GGA-PBE run on Sr3TiMoO7 in I4mm finished: enthalpy of formation = -2.78 eV per atom
PBE+D3 run on rock-salt HgTe in Fm-3m finished: enthalpy of formation = -0.03 eV per atom [experimental value: HgTe (F-43m): formation enthalpy = -7.6 kcal/mol, or -0.165 eV/atom (298 K)]
r2SCAN meta-GGA run on monoclinic Au3Cu5Sn8 in #6 (remark: doubtful: it includes the strain energy of another functional's geometry) finished: enthalpy of formation = -0.05 eV per atom
GGA-PBE run on cubic AgCl6CsKLa in #216 finished: enthalpy of formation = -1.86 eV per atom
MACE-MPA-0 (machine-learned potential) run on ilmenite-type magnesium metastannate finished: enthalpy of formation = -2.24 eV per atom
GGA-PBE run on hexagonal SeTeW in #187 (remark: doubtful: it includes the strain energy of another functional's geometry) finished: enthalpy of formation = -0.20 eV per atom
GGA-PBE run on CsInMoWO8 in P3m1 finished: enthalpy of formation = -2.06 eV per atom
WC run on SnSi4C5 in R3m (remark: doubtful: it includes the strain energy of another functional's geometry) finished: enthalpy of formation = 0.07 eV per atom
LAK run on orthorhombic ordered Si0.5Ge0.5 in #44 (remark: doubtful: it includes the strain energy of another functional's geometry) finished: enthalpy of formation = 0.03 eV per atom
GGA-PBE run on cubic Ag2Na in #227 finished: enthalpy of formation = -0.10 eV per atom
DFT-LDA run on trigonal S5Sc2Zn2 in #164 finished: enthalpy of formation = -1.40 eV per atom
PET-OMat-S (machine-learned potential) run on hexagonal Au4In6Rb in #187 finished: enthalpy of formation = -0.28 eV per atom
revPBE run on orthorhombic Ge2TiV in #71 (remark: doubtful: it includes the strain energy of another functional's geometry) finished: enthalpy of formation = -0.27 eV per atom
GGA-PBEsol run on monoclinic Cu3Ni2 in #12 finished: enthalpy of formation = 0.02 eV per atom
GGA-PBEsol run on InGaAl2Se6 in Pm finished: enthalpy of formation = -0.62 eV per atom
r2SCAN meta-GGA run on orthorhombic O6SnSrZr2 in #65 finished: enthalpy of formation = -3.10 eV per atom
SCAN run on hexagonal MoS4Ta in #187 (remark: doubtful: it includes the strain energy of another functional's geometry) finished: enthalpy of formation = -1.03 eV per atom
GGA-PBEsol run on rhombohedral GeO6TiY2 in #155 finished: enthalpy of formation = -2.69 eV per atom
PET-OMat-S (machine-learned potential) run on InGa2TiSb4 in Pmm2 finished: enthalpy of formation = -0.02 eV per atom
GGA-PBEsol run on trigonal Cd3Hf2O9Sn in #156 finished: enthalpy of formation = -2.01 eV per atom
GGA-PBE run on cubic RuW in #227 finished: enthalpy of formation = 0.14 eV per atom
r2SCAN meta-GGA run on monoclinic Al3Pt in #12 (remark: doubtful: it includes the strain energy of another functional's geometry) finished: enthalpy of formation = -0.52 eV per atom
DFT-LDA run on AlInP2 in P3m1 (remark: doubtful: it includes the strain energy of another functional's geometry) finished: enthalpy of formation = -0.20 eV per atom
r2SCAN meta-GGA run on WNbAl6 in C2/m (remark: doubtful: it includes the strain energy of another functional's geometry) finished: enthalpy of formation = -0.32 eV per atom
GGA-PBE run on tetragonal ordered Ta0.5Nb0.5P in #123 finished: enthalpy of formation = -0.54 eV per atom
GGA-PBEsol run on orthorhombic NbSn2 in #70 finished: enthalpy of formation = -0.22 eV per atom
rev-vdW-DF2 run on rhombohedral GaGe2InTe5 in #160 finished: enthalpy of formation = -0.17 eV per atom
MACE-MPA-0 (machine-learned potential) run on tetragonal As2Li5NZr in #123 finished: enthalpy of formation = -0.76 eV per atom
DFT-LDA run on trigonal Ba2HfS6V in #164 (remark: doubtful: it includes the strain energy of another functional's geometry) finished: enthalpy of formation = -1.75 eV per atom
GGA-PBE run on BiSc2AlO6 in R3 finished: enthalpy of formation = -2.70 eV per atom
PET-MAD-S 1.6+D3(BJ) (machine-learned potential) run on hexagonal ordered Cs0.5Rb0.5MgI3 in #187 finished: enthalpy of formation = -1.69 eV per atom
GGA-PBEsol run on monoclinic Nb2O9Rb3Ta in #8 finished: enthalpy of formation = -2.61 eV per atom